Calculated properties

| crystal | symmetry | system | lab value | method | electron affinity χ [eV] |
|---|---|---|---|---|---|
| ordered PbSn2Se1.5Te1.5 | P2/m | (110) facet, 11.3 Å thick | - | GGA-PBEsol | 4.34 |
| K2PdO2 | Immm | (010) surface, 7.9 Å film | - | DFT-LDA | 2.59 |
| wurtzite CdTe | P63mc | (11-20) surface, 11.5 Å film | CdTe (zinc blende, F-43m): electron affinity 4.3 eV | HSE06@PBE | 3.57 |
| ordered Mg0.4Hg0.4Zn0.2Te | Cm | (010) facet, 6.8 Å thick | - | r2SCAN meta-GGA | 3.64 |